First-principles data

the transition state of the gas-phase protolysis Hf(OH)Cl3 + H2O → Hf(OH)2Cl2 + HCl (singlet path) was studied in ωB97X-D3(BJ), where its length of the breaking Hf–Cl bond equals 2.78 angstrom, its Mayer bond order (MBO) of the Hf–Cl bond being broken equals 0.38, its length of the breaking H–O bond equals 1.42 angstrom, its Mayer bond order (MBO) of the H–O bond being broken equals 0.20, its forming Hf–O bond length equals 2.04 angstrom and its Mayer bond order between the bond-forming Hf and O atoms equals 0.80. Within r²SCAN ΔSCF, an O atom (of a hydroxyl; neighbours Zn at 2.01 Å (which has 4 O), Zn at 2.14 Å (4 O), In at 2.49 Å (6 O); H at 0.976 Å; 0.98 Å from the defect) at interstitial H (charge +1; as a hydroxyl; nearest metals Zn at 2.4 Å, Zn at 2.4 Å, Zn at 2.6 Å, Zn at 2.6 Å and In at 2.7 Å) in amorphous In-Zn oxide (In:Zn = 1:5) (remark: a learned potential made the glass; without the cell's charged background, about 0.2 eV higher per unit of positive charge) is found to have a ΔBE(O 1s) relative to the O mean in the defect-free film of 1.88 eV. R3m InGaZnO₄ with B substituted for 6.25% of the Ga atoms (7.7×10²⁰ cm⁻³) (crystal with Ga and Zn in separate layers, periodic array of neutral dopants, at the undoped r2SCAN lattice, site symmetry m, no spin-orbit coupling) was studied in LAK on r²SCAN geometries (remark: not checked against measurements), where its host-core-aligned shift of the conduction band minimum (CBM) with doping equals -0.026 eV, its spectral weight retained by the conduction band edge equals 96 % and its B-projected weight of the conduction-band edge equals 0.5 %. Within rev-vdW-DF2//r²SCAN+rVV10, initially bare GaAs(110), after adsorbing 17.7 H per nm² (1.35 nm² cell) (remark: a rebuilt layer, which a real surface needn't reach; r2SCAN+rVV10 missed its lab check on level shifts) is found to have a vacuum level offset between the modified and unmodified surfaces (modified minus unmodified), referenced to the bulk-like region of the slab of -0.65 eV. Within DFT-HSE06, chromium substituting for zinc (Cr_Zn) in Zn₄SeS₃ in P4̄3m (an ordered alloy) (remark: this method missed its lab check on levels) is found to have a 0–0 transition energy for electron capture starting from charge state +1 of 2.30 eV, a relaxation energy E_rel (electron capture, initial charge +1) of 0.44 eV, an average phonon energy for electron capture in charge state +1 of 35 meV, a lower bound to the Huang-Rhys S factor for electron capture at a centre in charge state +1 of 12.4, a classical nonradiative multiphonon (NMP) barrier for electron capture in charge state +1 of 2.00 eV and a PL peak position for radiative electron capture by the +1 charge state of 1.87 eV. Within binary-encounter-Bethe (BEB) theory on G0W0 levels//ωB97X-D3(BJ), gaseous SeHEt (name: ethylhydridoselenium) (remark: not checked against measurements) is found to have a total electron-impact ionization cross section Q_ion(10 eV) of 0.300 Å², a total electron-impact ionization cross section Q_ion(12 eV) of 0.881 Å², a total electron-impact ionization cross section Q_ion(15 eV) of 2.21 Å², a total electron-impact ionization cross section Q_ion(20 eV) of 4.79 Å², a total electron-impact ionization cross section Q_ion(30 eV) of 8.27 Å² and a total electron-impact ionization cross section Q_ion(50 eV) of 10.7 Å². An O atom (bonded to 2 Ga and 1 Zn; 2.69 Å from the defect) at an O vacancy holding one H (charge +1; as H on metal; the missing O was bonded to 2 Ga and 2 Zn; nearest metals Zn at 1.7 Å, Ga at 1.9 Å, Ga at 2.3 Å, Zn at 2.4 Å and Ga at 3.4 Å) in amorphous In-Ga-Zn oxide (In:Ga:Zn = 1:3:2) was studied in LAK on r²SCAN geometries (remark: such values missed their lab check; a learned potential made the glass), where its ¹⁷O quadrupole coupling constant (C_Q) equals 4.09 MHz. B on La's site in hexagonal La2O3 in P-3m1 (in the growth that favours it most, with chemical potentials relative to the elements of -0.4 eV for B and -1.98 eV for La) was studied in r²SCAN with HSE06 band edges (remark: an unsure finite-size correction; not checked against measurements), where its E_form at the VBM (q = -4) equals 21.83 eV. Within DFT-r2SCAN, Al on Ga's site next to interstitial Be in wurtzite GaN in P63mc (charge +2, Cs symmetry, local vibrational mode: the 3rd highest of 10 found about its light atoms) (remark: further local modes may be missing) is found to have a mode frequency (harmonic) of 788 1/cm and a harmonic vibrational frequency with one ¹⁴N atom 1.83 Å from the defect's Al replaced by ¹⁵N of 778 1/cm. a free-standing (100) film of 6 cation layers cut from polar orthorhombic (Pca21) ZrO2 (polar axis c, 1×2 cell, bare, doped with 2 Ga for Zr and 1 O vacancy per 51 Å² cell, dopants in the middle layers) was studied in r²SCAN+rVV10 (remark: not checked against measurements; the doped film is only metastable), where its average bond-vector change from doping in the 1-from-surface cation layer, both-face mean equals 0.16 angstrom, its average bond-vector change from doping in the 2-from-surface cation layer, both-face mean equals 0.32 angstrom and its average bond-vector change from doping in the 3-from-surface cation layer, both-face mean equals 0.50 angstrom. the reaction Si3H8* → SiH3SiH2* + SiH3* on Si-terminated C54-TiSi2(111) precovered with 4.4 CH3CH(CH3)O per nm² (1.36 nm² cell) was studied in RPBE//rev-vdW-DF2 (remark: the surface itself rearranges; the layer rearranges into a higher form than its reference, and a lower one may exist; an adsorbed state may be short-lived; the layer has a lower arrangement that the search missed; the saddle has no imaginary mode on a rigid slab; counts from the reactant's rearranged layer; the top may be too high, as its layer is in a higher form than the reactant's; the search may have missed a lower arrangement of the layer), where its reverse activation barrier from the separately adsorbed products equals 1.17 eV. Within HSE06 + transition-state theory with r²SCAN prefactors, interstitial H in amorphous In-Ga-Zn oxide (In:Ga:Zn = 1:2:1) (171-atom sample no. 8) (remark: a learned potential made the glass; the activation energy is too high, to judge by measurements) is found to have a common logarithm of the defect's diffusion coefficient in cm² s⁻¹, charge state +1, 100 °C of -20.7, a common logarithm of the defect's diffusion coefficient in cm² s⁻¹, charge state +1, 200 °C of -16.5, a common logarithm of the defect's diffusion coefficient in cm² s⁻¹, charge state +1, 300 °C of -13.9 and a common logarithm of the defect's diffusion coefficient in cm² s⁻¹, charge state +1, 400 °C of -12.0. Within r²SCAN+rVV10//rev-vdW-DF2, the reaction Si3H8* → SiH3SiH2SiH2* + H* on Ni/Si-terminated NiSi(111) precovered with 1.9 Me-amd per nm² (1.54 nm² cell, Me-amd: N,N'-dimethylacetamidinate) (remark: the same calculation in rev-vdW-DF2 missed its lab check on clean surfaces' barriers; the layer rearranges into a higher form than its reference, and a lower one may exist; the search may have missed a lower arrangement of the layer; the saddle is mainly another motion than the bond's breaking; a reactant or product has no intact minimum) is found to have a TS energy vs. gas-phase reactant of -0.07 eV. Within rev-vdW-DF2, the reaction CH3OH* → CH3O* + H* on Mo(110) precovered with 4.5 N(CH3)2 per nm² (1.12 nm² cell) (remark: this method missed its lab check on clean surfaces' barriers; the layer rearranges into a higher form than its reference, and a lower one may exist) is found to have a barrier height from the adsorbed reactant to the transition state of 0.25 eV and a reverse activation barrier from the separately adsorbed products of 1.91 eV. NH3 adsorbed on Ru(0001) precovered with 5.9 Cl per nm² (1.02 nm² cell) was studied in r²SCAN+rVV10//rev-vdW-DF2 (remark: the same calculation in rev-vdW-DF2 missed its lab check on clean surfaces), where its binding energy to the surface (negative if bound) equals -1.56 eV and its adsorption energy relative to that on the clean surface (positive = destabilized) equals -0.26 eV. polar orthorhombic (Pca21) HfO₂ with Sc on 3.12% of the cation sites and P on 3.12% of the cation sites (stress-free, one quasi-random Hf30ScPO64 cell) was studied in DFT-HSE06, where its mean static relative permittivity at constant strain equals 21.5, its static dielectric tensor component ε_11 at fixed strain, with 1 along the long axis a equals 18.5, its clamped static relative permittivity along b equals 22.4 and its ε_c at fixed strain (static, polar axis) equals 23.5.